DFT results

[DFT-LDA] polar Pca2₁ phase of Hf₀.₅Zr₀.₅O₂ with 12.5 cat.% Sc and 12.5 cat.% Ta, no applied stress, random alloy modelled by one Hf₁₂Zr₁₂Sc₄Ta₄O₆₄ SQS, single-domain, axis convention: 1 the longest axis, 3 parallel to P on the fluorite-referenced branch (remark: not checked against measurements): elastic stiffness coefficient c11 (Voigt notation) = 404 GPa, elastic stiffness coefficient c22 (Voigt notation) = 399 GPa, elastic stiffness coefficient c33 (Voigt notation) = 381 GPa, elastic stiffness coefficient c23 (Voigt notation) = 133 GPa, elastic stiffness coefficient c13 (Voigt notation) = 123 GPa, elastic stiffness coefficient c12 (Voigt notation) = 162 GPa
[r2SCAN+rVV10] wurtzite AlN alloyed with Zn and Si at 16.7% and 16.7% of the cation sites, respectively, (0001) film, biaxial strain ε = +3%, one Al₃₂Zn₈Si₈N₄₈ quasirandom cell, no domain walls (remark: not checked against measurements): elastic stiffness coefficient c11 (Voigt notation) = 329 GPa, elastic stiffness coefficient c12 (Voigt notation) = 93 GPa, elastic stiffness coefficient c13 (Voigt notation) = 101 GPa, elastic stiffness coefficient c33 (Voigt notation) = 311 GPa, elastic stiffness coefficient c44 (Voigt notation) = 117 GPa
[r²SCAN] wurtzite AlN alloyed with Zn and Sn at 8.33% and 8.33% of the cation sites, respectively, zero stress, single Al₄₀Zn₄Sn₄N₄₈ SQS, monodomain state (remark: not checked against measurements): elastic stiffness coefficient c11 (Voigt notation) = 371 GPa, elastic stiffness coefficient c12 (Voigt notation) = 133 GPa, elastic stiffness coefficient c13 (Voigt notation) = 104 GPa, elastic stiffness coefficient c33 (Voigt notation) = 353 GPa, elastic stiffness coefficient c44 (Voigt notation) = 108 GPa
[GGA-PBEsol] wurtzite GaN alloyed with Be and Sn at 12.5% and 12.5% of the cation sites, respectively, zero stress, single Ga₃₆Be₆Sn₆N₄₈ SQS, monodomain state (remark: not checked against measurements): elastic stiffness coefficient c11 (Voigt notation) = 324 GPa, elastic stiffness coefficient c12 (Voigt notation) = 120 GPa, elastic stiffness coefficient c13 (Voigt notation) = 92 GPa, elastic stiffness coefficient c33 (Voigt notation) = 346 GPa, elastic stiffness coefficient c44 (Voigt notation) = 86 GPa
[DFT-LDA] wurtzite AlN alloyed with Be and Ge at 16.7% and 16.7% of the cation sites, respectively, zero stress, single Al₃₂Be₈Ge₈N₄₈ SQS, monodomain state (remark: not checked against measurements): elastic stiffness coefficient c11 (Voigt notation) = 387 GPa, elastic stiffness coefficient c12 (Voigt notation) = 132 GPa, elastic stiffness coefficient c13 (Voigt notation) = 104 GPa, elastic stiffness coefficient c33 (Voigt notation) = 380 GPa, elastic stiffness coefficient c44 (Voigt notation) = 113 GPa
[GGA-PBEsol] polar orthorhombic (Pca21) Hf₀.₅Zr₀.₅O₂ with Ba on 3.12% of the cation sites and compensating vacancies on 1.56% of the O sites, single-domain (001) epitaxial film at +3% in-plane biaxial strain, single Zr₁₆Hf₁₅BaO₆₃ SQS, 1 ∥ long axis, 3 ∥ polarization defined relative to the fluorite phase (remark: not checked against measurements): elastic stiffness coefficient c11 (Voigt notation) = 55 GPa, elastic stiffness coefficient c22 (Voigt notation) = 280 GPa, elastic stiffness coefficient c33 (Voigt notation) = 289 GPa, elastic stiffness coefficient c23 (Voigt notation) = 72 GPa, elastic stiffness coefficient c13 (Voigt notation) = 5 GPa, elastic stiffness coefficient c12 (Voigt notation) = -22 GPa
[r2SCAN+rVV10] polar orthorhombic (Pca21) HfO2 with Te on 12.5% of the cation sites, stress-free, one quasi-random Hf28Te4O64 cell, single domain, axis 1 the long one and 3 along the polarization as counted from fluorite (remark: not checked against measurements): elastic stiffness coefficient c11 (Voigt notation) = 370 GPa, elastic stiffness coefficient c22 (Voigt notation) = 363 GPa, elastic stiffness coefficient c33 (Voigt notation) = 367 GPa, elastic stiffness coefficient c23 (Voigt notation) = 126 GPa, elastic stiffness coefficient c13 (Voigt notation) = 117 GPa, elastic stiffness coefficient c12 (Voigt notation) = 158 GPa
[r2SCAN+rVV10] polar orthorhombic (Pca21) ZrO₂ with La on 6.25% of the cation sites and compensating vacancies on 1.56% of the O sites, single-domain (001) epitaxial film at +1% in-plane biaxial strain, single Zr₃₀La₂O₆₃ SQS, 1 ∥ long axis, 3 ∥ polarization defined relative to the fluorite phase (remark: not checked against measurements): elastic stiffness coefficient c11 (Voigt notation) = 291 GPa, elastic stiffness coefficient c22 (Voigt notation) = 343 GPa, elastic stiffness coefficient c33 (Voigt notation) = 337 GPa, elastic stiffness coefficient c23 (Voigt notation) = 111 GPa, elastic stiffness coefficient c13 (Voigt notation) = 89 GPa, elastic stiffness coefficient c12 (Voigt notation) = 104 GPa